First-principles data

* Au2AgTe4 (C2/c), neutral Ag vacancy, 28-atom cell: r2SCAN electronic density of states near the Fermi level (within about 0.4 eV) 0.441 states/eV per atom
* IrCoGa2 (P4/mmm): HSE06 calculated band gap 0.00 eV
* Ti2PBi (P63/mmc), neutral H interstitial, 32-atom cell, from the pure elements: LDA (remark: doubtful: it includes the strain energy of another functional's geometry) energy of formation 0.35 eV
* Sc3PdAg2 (P4/mmm): HSE06 calculated band gap 0.00 eV
* HfPt2Cu (I4/mmm), (100) surface, 4.0 Å film: HSE06 work function Φ 4.68 eV
* CuAsO4 (I-4), neutral H interstitial, 24-atom cell: SCAN+rVV10 net spin magnetization integrated over the cell 1 Bohr magnetons, maximum local spin moment 0.705 Bohr magnetons
* Sb2SeTe2 (Pnma): PBEsol unit cell dimension a 9.538 Å, b-axis length 6.039 Å, unit-cell parameter c 11.56 Å
* PdIn (P6/mmm), Mg substitutional on In (site 2 of 2), site fraction 1/18: r2SCAN electronic density of states near the Fermi level (within about 0.4 eV) 0.379 states/eV per atom
* Zr4C3O (Cmmm): HSE06 calculated band gap 0.00 eV
* orthorhombic AgGaS2, (010) surface, thickness t = 11.9 Å: PBEsol electron affinity (EA) 4.34 eV
* Cu4Sn3SiP8 (C2): r2SCAN enthalpy of formation -0.07 eV per atom
* Hf3S4Te2 (P-3m1), neutral S vacancy (site 2 of 2), 36-atom simulation cell, with respect to the elemental phases: rVV10 energy of formation 4.47 eV
* RaSr2S3 (P-3m1), neutral Ra vacancy, 24-site supercell: MGGAC (remark: doubtful: the moment doesn't fit the electron count, so bands are partly filled on this k-mesh) net spin magnetization integrated over the cell 1.858 Bohr magnetons, maximum local spin moment 0.141 Bohr magnetons
* GeS2 (Fdd2), vanadium substitutional on Ge (site 1 of 2), site fraction 1/12: HSE06 unit cell dimension a 10.95 Å, b-axis length 22.79 Å, unit-cell parameter c 8.349 Å, average distance from the dopant site to its 4 nearest neighbors 2.218 Å, ΔV_atom/V_atom 0.243 %
* BaSrCa4P2Sb2 (I4mm): LAK calculated band gap 2.01 eV
* ZrPtPd2 (Cmcm), (001) surface, 9.2 Å film: SOGGA work function Φ 4.93 eV
* ZrCo4Cu (F-43m), Pd substitutional on Cu, site fraction 1/4: r2SCAN unit cell dimension a 6.753 Å, average distance from the dopant site to its 16 nearest neighbors 2.840 Å, ΔV_atom/V_atom 0.787 %
* ScRh2NiB (P4/mmm), neutral B vacancy, 30-atom simulation cell, with respect to the elemental phases: r2SCAN+rVV10 (remark: doubtful: it includes the strain energy of another functional's geometry) energy of formation 1.29 eV
* TaPt2S3Se3 (P3m1), neutral O in an interstitial position, 36-atom simulation cell, with respect to the elemental phases: r2SCAN (remark: doubtful: it includes the strain energy of another functional's geometry) energy of formation -0.78 eV
* In4Sb3Se (I-42m), Ge substitutional on Sb (site 2 of 2), site fraction 1/12: PET-OMat-S (machine-learned potential) substitutional energy -0.27 eV
* K2Pb2Ge2O7 (P-3): HSE06 V/N 18.0 Å3/atom
* CuIrIn4 (P4/mmm): MS-PBEl V/N 21.1 Å3/atom
* Cs2RbMnO4 (Imm2), (100) surface, thickness t = 6.3 Å: PBEsol ionization potential 2.46 eV
* TiSi3C4 (Cm), (010) surface, thickness t = 6.3 Å: r2SCAN+D3(BJ)-ATM ionization potential 5.07 eV
* IrSn (P-3m1), Li substitutional on Ir, site fraction 1/18: PBEsol substitutional energy -0.39 eV
* AgGaTeSe (I212121): LC-ωPBE V/N 26.4 Å3/atom
* Ti3Zn2Ga (P4/mmm), (110) surface, 7.9 Å film: SevenNet-l3i5 (machine-learned potential) γ_surf 1.35 J/m2
* PtAu4Ag4 (I4/mmm): r2SCAN V/N 17.1 Å3/atom
* ordered Mg0.5Zn0.5Se (Pna21), (110) surface, thickness t = 10.7 Å: PBEsol γ_surf 0.56 J/m2
* TaAuAl (P4/nmm), (100) surface, thickness t = 8.5 Å: HSE12s electronic density of states near the Fermi level (within about 0.2 eV) 0.466 states/eV per atom
* ZnVO3 (P-1), (001) surface, thickness t = 10.0 Å: r2SCAN maximum local spin moment 0.816 Bohr magnetons
* ordered ScTe0.5Se0.5 (P-6m2), (11-20) surface, thickness t = 9.7 Å: HISS (remark: doubtful: it includes the strain energy of another functional's geometry) γ_surf 0.78 J/m2